HfTaGaC (P-3m1, #164), -1% biaxial strain in the (11-20) plane by OFR2 → calculated E_gap 0.00 eV
Sc4PAs3 (Cmmm), +3% uniaxial strain along [010] by HSE06 → calculated E_gap 0.00 eV
FrMnBr3 (P6_3/mmc, #194) by HSE06 (remark: not the ground state) → calculated E_gap 3.94 eV
LaAuO2 (R-3m, #166) by HSE06 → calculated E_gap 3.82 eV
InGa3P3Sb (P3m1, #156) by HSE06 → calculated E_gap 0.31 eV
Mg2CuAlSe4 (I-42m, #121), -1.5% biaxial strain in the (100) plane by DD-r2SCANH → calculated E_gap 3.29 eV
Zn2Ga3AlO8 (R-3m, #166), +3% biaxial strain in the (0001) plane, other dimensions held by DD-RSH-CAM → calculated E_gap 5.84 eV
GaB3N4 (Cm, #8) by HSE06 → calculated E_gap 5.60 eV